DFT results

Q: What does Slack's formula on r2SCAN's elastic constants give for rhombohedral CuBe₃AlO₅ (space group R3m)?
A: The lattice thermal conductivity at 300 K by Slack's formula is 29.9 W/(m K).

Task: estimate the Slack's formula on r2SCAN+U's elastic constants result for orthorhombic BaCu₂O₄ (space group Fmmm).
Answer: lattice thermal conductivity at 300 K by Slack's formula 0.9 W/(m K)

Task: estimate the Slack's formula on r2SCAN+rVV10's elastic constants result for tetragonal CdBe₄Te₅ (space group P-4m2).
Answer: lattice thermal conductivity at 300 K by Slack's formula 3.0 W/(m K)

Task: estimate the Slack's formula on r2SCAN's elastic constants result for tetragonal MgMnTeO₆ (space group P4₂nm).
Answer: lattice thermal conductivity at 300 K by Slack's formula 14.6 W/(m K)

Task: estimate the Slack's formula on r2SCAN's elastic constants result for rhombohedral Zn₂SiS₂ (space group R3m).
Answer: lattice thermal conductivity at 300 K by Slack's formula 6.5 W/(m K)

Q: What does Slack's formula on r2SCAN+rVV10's elastic constants give for BeSiS3 (space group C2221)?
A: The lattice thermal conductivity at 300 K by Slack's formula is 12.8 W/(m K).

Task: estimate the Slack's formula on r2SCAN's elastic constants result for orthorhombic ScSbO₄ (space group Cmmm).
Answer: lattice thermal conductivity at 300 K by Slack's formula 23.2 W/(m K)

Task: estimate the Slack's formula on r2SCAN's elastic constants result for monoclinic LaNdO₂(O₂) (space group Cm).
Answer: lattice thermal conductivity at 300 K by Slack's formula 8.1 W/(m K)